formula  case  theory  remark  binding energy before reaction (negative if bound) [eV]  energy of reaction, from isolated reactants to product [eV]
otherwise H-terminated Si(001)-(2×1) with rebonded SB steps  reaction SiH2Cl2(g) → SiHCl2* + H* (dissociative adsorption) at two neighbouring rebonded atoms at a step's foot (bare Si and bare Si), 4.73 nm² cell  r²SCAN+rVV10  not checked against measurements  -0.35  -2.66